{"compound": "Ga2O3 in the amorphous state", "system": "O atom (bonded to 3 Ga; 3.60 Å from the defect) at interstitial H (charge -1; as a hydroxyl; nearest metals Ga at 2.3 Å, Ga at 2.5 Å, Ga at 2.7 Å, Ga at 2.8 Å and Ga at 3.0 Å)", "method": "r²SCAN", "remark": "not checked against measurements; a learned potential made the glass; metals trap two of the electrons; includes a lasting rearrangement of the glass; without the cell's charged background, about 0.2 eV higher per unit of positive charge; with the core hole its sign may differ", "O 1s binding energy shift in the initial-state approximation, relative to the O mean in the pristine film [eV]": -0.07, "initial-state O 1s core-level binding energy shift relative to the same atom in the defect-free structure [eV]": 0.04}
{"compound": "non-crystalline In-Ga oxide of metal composition In:Ga = 2:1", "system": "In atom (bonded to 6 O at 2.11 to 2.29 Å), quenched, defect-free, sample ID 6", "method": "HSE06 on r²SCAN geometries", "remark": "such values missed their lab check, which had only other elements; a learned potential made the glass", "C_Q(¹¹⁵In) [MHz]": -217}
{"compound": "freestanding (010)-oriented Hf0.5Zr0.5O2 thin film 6 cation layers thick, cut from the ferroelectric orthorhombic Pca2_1 phase", "system": "polar axis c, Hf and Zr in alternate planes, 2×1 cell, bare, doped with 1 Ti for Hf per 53 Å² cell, dopants in the outermost cation layer", "method": "r²SCAN+rVV10", "remark": "not checked against measurements; the k-mesh can miss a band edge", "ionization energy of the surface near the dopants [eV]": 7.90, "energy from the valence band maximum to the vacuum level at the far face [eV]": 8.07, "depth of the conduction band minimum below the vacuum level of the face near the dopants [eV]": 3.90, "electron affinity χ on the far side of the film [eV]": 4.08, "calculated band-gap energy (counting any surface states) [eV]": 4.0}
{"compound": "gas-phase dissociative ionization e⁻ + AlH2(SMe) → AlH2 + SMe⁺ (rearranged) + 2 e⁻", "method": "B2GP-PLYP-D3(BJ)//ωB97X-D3(BJ)", "remark": "not checked against measurements", "thermochemical threshold at 0 K [eV]": 11.76}
{"compound": "perovskite BaZrO3 with 1 Sc for Zr and 1 Ta for Zr in 8 formula units", "system": "lowest arrangement found, stress-free, space group P4/mmm, pseudocubic axes a ≤ b ≤ c", "method": "r²SCAN+rVV10", "remark": "not checked against measurements; its symmetry isn't settled", "lattice parameter a [Å]": 4.172, "unit-cell edge length b [Å]": 4.172, "unit cell parameter c [Å]": 4.180, "V/Z [Å^3]": 72.75, "mean octahedron–anion–octahedron bond angle [degrees]": 180.0}
{"compound": "MgO", "system": "boron at the magnesium position adjacent to lithium at the magnesium position, charge -1, spin 1/2, about Cs symmetry, nucleus: B with 3 O at 1.51 to 1.58 Å, 1 Li at 2.50 Å and 2 Mg at 2.51 Å, part of the defect and with the most spin", "method": "PBEsol on HSE06 geometries", "a_iso(¹¹B) [MHz]": 525, "b(¹¹B) (A∥ = a + 2b) [MHz]": 29.2, "¹¹B nuclear quadrupole coupling eQV_zz/h [MHz]": -0.63, "spin density integrated over the atom's Voronoi cell [electrons]": 0.524}
{"compound": "bixbyite In2O3", "space_group": "Ia-3", "system": "Hf on In's site next to interstitial F, charge 0, on the In site with 6 O at 2.13 to 2.23 Å, atom: Hf with 6 O at 2.06 to 2.19 Å and 1 F at 2.10 Å, part of the defect", "method": "r²SCAN ΔSCF", "remark": "such values missed their lab check, which had only other elements; the frozen core may make Hf's shifts 10 to 20% too large", "Hf 4f binding energy minus that of hafnium substituting for indium in charge state +1 [eV]": -0.34, "initial-state contribution to the Hf 4f core-level shift relative to substitutional Hf on the In site in charge state +1 [eV]": -0.36, "final-state component of the Hf 4f CLS (vs. Hf_In with q = +1) [eV]": 0.02}
{"compound": "HF-driven Si-O bond rupture in SiF-O at a corner of the triangular prism Si6O9, along the edge between its two triangles, with H on the other corners, in water (cluster model of SiO2)", "system": "3 additional explicit water molecules, 1 M etchant, associative pathway, not the lowest path found", "method": "ωB97M-V/C-PCM//B3LYP-D4", "remark": "this method missed its lab check", "largest free energy barrier at 25 °C measured from the reactants or any preceding minimum [kJ mol⁻¹]": 57.9}